Computed values

- MgGeSiO₅ (C2/c): DFT-HSE06 formation energy from the elements -2.43 eV atom⁻¹
- CaCu3Ga2 (Cmmm): DFT-PBEsol formation energy from the elements -0.29 eV atom⁻¹